Simulation summary

surface reaction CHCHC* → CHC* + CH* on η2 CuAl(001) (Al/Cu termination, b < c < a setting) by rev-vdW-DF2 (remark: not checked against measurements) => reaction energy (each species adsorbed separately) 0.50 eV
W (wolfram) (Im-3m), atomic fluorine adsorbed on the (110) surface, surface: vicinal (5 4 -1), unreconstructed, step direction: [1-11], terrace width: 11.6 Å, coverage: 1 F per 8.2 Å of step, site: terrace center, W neighbors: 3 (terrace) by r2SCAN+rVV10 on rescaled PBEsol geometries (remark: not checked against measurements) => energy relative to its best terrace site 0.02 eV
Si(110) with a single fluorine atom chemisorbed on each first-layer silicon atom, etch step H(g) → H (on the site's own Si), with none of the surface's bonds parted (the first reaction of H• near the Si-Si chain bond of (*Si)(*SiF)2SiF), 1.25 nm² surface cell by r2SCAN+rVV10 => zero-point correction to the reaction energy (from the separated reactants to the product) 0.15 eV
acetylacetone (enol) adsorbed on GaN(0001), with H on three in four of the top Ga atoms, coverage 0.95 × 10¹⁴ cm⁻², molecular state by HSE06-D3//r2SCAN+rVV10 (remark: not checked against measurements; the slab has an unscreened polarization field; at best metastable, as a reacted form is lower in r2SCAN+rVV10; a bond of the surface opens) => adsorption energy (negative if bound) -1.77 eV
zincite (zinc monoxide), Os incorporated on the Zn sublattice (Os_Zn), charge +3, spin 1/2, about Cs symmetry, nucleus: Os with 5 O at 1.79 to 2.07 Å, part of the defect and with the most spin by HSE (remark: transition-metal guests' couplings missed their lab check; much of the isotropic part may be the PAW potential's error; the PAW potential made test molecules' isotropic parts too large; the orbital term is left out, and may be large; the isotropic part lacks core polarization; in a test radical the isotropic part was over 25% off the all-electron value) => principal ¹⁸⁹Os hyperfine value (smallest in size) -194 MHz, principal ¹⁸⁹Os hyperfine value (middle in size) -271 MHz, principal ¹⁸⁹Os hyperfine value (largest in size) -472 MHz
Ta2C (ditantalum carbide) (P-3m1), vacancy-mediated migration of Re, Ta-site substitutional–vacancy pair, vacancy also on the Ta site by r²SCAN (remark: a structure wasn't relaxed in its final electronic state) => Bader charge of Re (at the transition state) -0.54 e, magnetic moment of Re (at the transition state) 1.17 μB, relaxation volume (at the transition state) -3.4 Å³, shortest Re-Ta distance (at the transition state) 2.67 Å, shortest Re-C distance (at the transition state) 2.93 Å
zinc blende gallium monoarsenide, complex of a Ga-on-As antisite defect and a H interstitial defect (Ga_As–H_i), spin magnetic moments of 1 and 0 μB in charge states 0 and -1, respectively by HISS + one-dimensional multiphonon theory with HSE06 coupling (remark: from an extrapolated curve; other routes probably dominate; such values missed their lab check badly, and real capture can be far faster) => direct multiphonon capture cross-section at 300 K (hole capture at charge -1) 2.1e-15 cm²
the reaction CoCl2* + SiCl3* → CoCl* + SiCl4* on Co/Si-terminated CoSi2(110) by harmonic transition-state theory on r2SCAN+rVV10//rev-vdW-DF2 (remark: the same calculation in rev-vdW-DF2 missed its lab check on barriers; the saddle is only one stage's, and another may be higher; a much lower path may exist; DFT didn't follow the whole path) => log10 of the forward rate constant in s⁻¹ (200 °C, per site at unit coverages) -10.8, log10 of the forward rate constant in s⁻¹ (300 °C, per site at unit coverages) -6.6, log10 of the forward rate constant in s⁻¹ (400 °C, per site at unit coverages) -3.7, log10 of the backward rate constant in s⁻¹ (300 °C, per site at unit coverages) -6.6